Calculated properties

* K4PtTe2 (R-3m): HSE06 calculated E<sub>g</sub> (direct) 2.26 eV